DFT results

LiSc2O3 (Cmmm)
functional: DFT (r2SCAN)
density: 3.94 g/cm³
energy above competing phases: 26 meV/atom
cohesive energy: 6.24 eV/atom
states at Fermi level: 0.21 per eV per atom

CaPbZr2O6 (Pmc21)
functional: DFT (r2SCAN)
density: 6.42 g/cm³
energy above competing phases: 28 meV/atom
cohesive energy: 6.48 eV/atom

Ga11O15N (P1)
functional: DFT (r2SCAN)
density: 6.07 g/cm³
energy above competing phases: 43 meV/atom
cohesive energy: 4.85 eV/atom

Ta2AlC MAX phase (P63/mmc)
functional: DFT (r2SCAN)
density: 11.67 g/cm³
energy above competing phases: 5 meV/atom
cohesive energy: 7.37 eV/atom
states at Fermi level: 0.312 per eV per atom
lab value: density = 11.46 g/cm³

half-Heusler MgPtSb (F-43m)
functional: DFT (PBEsol)
density: 9.16 g/cm³
energy above competing phases: -90 meV/atom
states at Fermi level: 0.42 per eV per atom

Cd5Al2Te8 (I-4m2)
functional: r2SCAN+rVV10
density: 5.44 g/cm³
energy above competing phases: 15 meV/atom
cohesive energy: 2.80 eV/atom

Hf3Sn (P63/mmc)
functional: DFT (r2SCAN)
density: 12.69 g/cm³
energy above competing phases: 37 meV/atom
cohesive energy: 5.88 eV/atom
states at Fermi level: 0.68 per eV per atom

CuNbO3 (C2/m)
functional: r2SCAN+rVV10
density: 5.11 g/cm³
energy above competing phases: 52 meV/atom
cohesive energy: 6.03 eV/atom

La6ZrO12 (R-3)
functional: DFT (r2SCAN)
density: 5.96 g/cm³
energy above competing phases: 92 meV/atom
cohesive energy: 6.79 eV/atom
states at Fermi level: 0.39 per eV per atom

AlGeSe3 (P-31m)
functional: r2SCAN+rVV10
density: 4.76 g/cm³
energy above competing phases: 12 meV/atom
cohesive energy: 3.81 eV/atom

copper indium telluride (I-42d)
functional: r2SCAN+rVV10
density: 6.04 g/cm³
cohesive energy: 3.28 eV/atom
lab value: density = 6.1 g/cm³ (chalcopyrite), cohesive energy = 2.78 eV per atom (mass spectrometry)

Ga2SiSe (I-42d)
functional: DFT (r2SCAN)
density: 4.42 g/cm³
energy above competing phases: 37 meV/atom
cohesive energy: 3.53 eV/atom

NaZnGe (Imm2)
functional: DFT (r2SCAN)
density: 4.61 g/cm³
energy above competing phases: 21 meV/atom
cohesive energy: 2.29 eV/atom
states at Fermi level: 0.26 per eV per atom

aluminum monosulfide (P63/mmc)
functional: r2SCAN+rVV10
density: 2.25 g/cm³
energy above competing phases: 41 meV/atom
cohesive energy: 4.42 eV/atom

La4Cu (C2/m)
functional: DFT (r2SCAN)
density: 6.28 g/cm³
energy above competing phases: 25 meV/atom
cohesive energy: 3.97 eV/atom
states at Fermi level: 1.09 per eV per atom

MgHg2Se2S (Cmc21)
functional: r2SCAN+rVV10
density: 6.38 g/cm³
energy above competing phases: 85 meV/atom
cohesive energy: 2.61 eV/atom